DFT (PBEsol) predicts that LuSc2InGaN5 (space group Imm2) (remark: doubtful) has a hole mass (harmonic mean over directions) of 0.466 m_e.
DFT (PBEsol) predicts that K2Y2SeS3 (space group Cm) (remark: doubtful: it relaxed to a cell whose proportions differ from the given one's by over 8%) has a hole mass (harmonic mean over directions) of 0.520 m_e, a shear modulus (Hill average) of 24.84 GPa, a Young's modulus (Hill average) of 62.51 GPa, a highest zone-centre vibration of the computed cell of 264.6 cm⁻¹, an energy of mixing from KYS2 and KYSe2 in the P-3m1 structure of 4.204 meV/atom and a Poisson's ratio (Hill average) of 0.258.
r2SCAN meta-GGA predicts that GaIn$_2$BSbP$_3$ (space group Pmm2) has a hole mass (harmonic mean over directions) of 0.191 m_e, a highest zone-centre vibration of the computed cell of 561.7 cm⁻¹ and an energy of mixing from In2GaBSb4 and In2GaBP4 in the Pmm2 structure of 3.425 meV/atom.
r2SCAN+D3(BJ)-ATM+SOC predicts that AgMgCsS$_2$ (space group Cmme) (remark: doubtful) has a hole mass (harmonic mean over directions) of 0.796 m_e.
DFT (PBEsol) predicts that VLiO$_3$ (space group Cm) has a hole mass (harmonic mean over directions) of 2.887 m_e, a shear modulus (Hill average) of 11.70 GPa, a Young's modulus (Hill average) of 32.35 GPa, a Poisson's ratio (Hill average) of 0.383 and a longitudinal speed of sound in a polycrystal of 5.171 km/s.
SCAN gives Al$_2$BaGe$_2$O$_8$ (space group P-3) (remark: doubtful) a hole mass (harmonic mean over directions) of 6.415 m_e.
DFT (PBEsol) predicts that LiAlC (space group F-43m) has a hole mass (harmonic mean over directions) of 0.424 m_e, a shear modulus (Hill average) of 140.5 GPa, a Young's modulus (Hill average) of 312.3 GPa, an elastic constant C11 of 369.1 GPa and an elastic constant C12 of 16.44 GPa.
r2SCAN meta-GGA gives SnPtSe (space group Pca2$_1$) a hole mass (harmonic mean over directions) of 0.317 m_e.
r2SCAN meta-GGA predicts that Cs$_2$SiCl$_5$I (space group I4mm) has a hole mass (harmonic mean over directions) of 1.203 m_e.
r2SCAN+rVV10 gives InK$_2$TlCl$_4$ (space group P2/m) (remark: doubtful) a hole mass (harmonic mean over directions) of 2.759 m_e.
r2SCAN meta-GGA predicts that YSc3In2N6 (space group P3m1) has a hole mass (harmonic mean over directions) of 0.429 m_e.
r2SCAN meta-GGA gives Ag$_4$C$_2$SO$_5$ (space group Pm) a hole mass (harmonic mean over directions) of 0.966 m_e and a highest zone-centre vibration of the computed cell of 1590 cm⁻¹.
BEEF-vdW predicts that AlGa$_2$PAs$_2$ (space group I-4m2) has a hole mass (harmonic mean over directions) of 0.159 m_e, a shear modulus (Hill average) of 42.26 GPa, a Young's modulus (Hill average) of 104.6 GPa, an elastic constant C11 of 132.2 GPa and an elastic constant C12 of 20.90 GPa.
SG4 predicts that TaYN$_2$O (space group Ima2) has a hole mass (harmonic mean over directions) of 1.572 m_e.
rVV10 predicts that BiInCl$_6$ (space group P312) has a hole mass (harmonic mean over directions) of 1.688 m_e, a shear modulus (Hill average) of 5.31 GPa, a Young's modulus (Hill average) of 13.97 GPa, an elastic constant C11 of 27.94 GPa and an elastic constant C12 of 14.08 GPa.
DFT (PBEsol) predicts that Cs3Rb3Zn2HgTe3 (space group Imm2) (remark: doubtful) has a hole mass (harmonic mean over directions) of 1.291 m_e.
DFT (PBEsol) gives Al$_3$In$_3$P$_5$As (space group Cm) a hole mass (harmonic mean over directions) of 0.290 m_e, a shear modulus (Hill average) of 36.34 GPa, a Young's modulus (Hill average) of 93.66 GPa, a Poisson's ratio (Hill average) of 0.289 and a Vickers hardness (empirical estimate) of 5.487 GPa.
SCAN+rVV10 gives RbLi2AsBr6 (space group R-3) a hole mass (harmonic mean over directions) of 2.283 m_e.
HSE06 hybrid DFT gives ZnLi$_2$Cl$_2$Br$_2$ (space group Cmmm) (remark: doubtful) a hole mass (harmonic mean over directions) of 0.847 m_e.
r2SCAN meta-GGA predicts that alpha-Li$_2$O (remark: doubtful) has a hole mass (harmonic mean over directions) of 1.398 m_e.
r2SCAN+D3(BJ) gives LuH2Cl (space group R-3m) a hole mass (harmonic mean over directions) of 0.215 m_e.
TASK predicts that PtO$_2$F$_2$ (space group P-1) has a hole mass (harmonic mean over directions) of 3.561 m_e.
DFT-LDA predicts that Ga$_3$InS$_4$Te$_2$ (space group Cm) (remark: doubtful) has a hole mass (harmonic mean over directions) of 1.798 m_e.
BLYP gives RbCsH$_4$As$_2$ (space group Pm) a hole mass (harmonic mean over directions) of 0.646 m_e.